Simulation summary

Q: What does optPBE-vdW give for a (110) film of Y5RuCu4 (about 7 Å thick)?
A: The calculated band-gap energy is 0.00 eV.

Task: estimate the HSE12s result for a neutral S-on-Se antisite (site 4 of 4) in W3VS4Se4 (Cm) (24-atom cell) (remark: doubtful: the cells may be in different spin or electronic states, so their differences needn't come from the stated change).
Answer: density of states within about 0.4 eV of the Fermi energy 0.165 states/eV per atom

Task: estimate the DFT (PBEsol) result for a neutral lithium interstitial (Li(i)) in HC2N3 (Cmc21) (72-atom cell, from the pure elements).
Answer: E_form 2.91 eV

Q: What does HSE12 give for the (110) surface of Y5ScAl4 (P4/mmm) (7.5 Å film)?
A: The density of states within about 0.2 eV of the Fermi energy is 0.658 states/eV per atom.

Q: What does DFT-LDA give for the (1 1 0) surface of Al2GeS (I-42d) (9.9 Å film)?
A: The calculated direct gap E_g,dir is 0.630 eV.

Q: What does r2SCAN+rVV10 give for a neutral aluminum vacancy (Vac(Al)) in VCr2AlB4 (Pmmm) (32-atom cell)?
A: The density of states within about 0.4 eV of the Fermi energy is 0.476 states/eV per atom.

Q: What does r2SCAN meta-GGA give for the (0 0 1) surface of RbNaMgO2 (C2/c) (9.3 Å film)?
A: The conduction band minimum below the vacuum level is 1.45 eV.

Q: What does MS0 give for neutral interstitial boron (B(i)) in La2Pd6B (P-3m1) (27-atom cell, from the pure elements) (remark: doubtful: it includes the strain energy of another functional's geometry)?
A: The E_form is 1.25 eV.

Q: What does DFT-LDA give for the (0 0 1) surface of YS2 (P21/c) (11.6 Å film)?
A: The ionization energy is 5.58 eV.

Task: estimate the r2SCAN+rVV10 result for Ga substituting for Sn in RbSnBi (P63mc) (1 in 8).
Answer: energy of substitution 0.57 eV

Q: What does OFR2 give for a neutral argon interstitial (Ar(i)) in TaSe4 (C2/c) (30-atom cell)?
A: The density of states within about 0.4 eV of the Fermi energy is 0.245 states/eV per atom.

Task: estimate the r2SCAN meta-GGA result for a barium dopant on a potassium site (Ba(K)) in KNaPH (P3m1) (1 in 18).
Answer: a 4.978 Å, cell length c 4.353 Å, ⟨d_NN⟩ (dopant site, 3-fold coordination) 2.986 Å and volume change per atom 1.270 %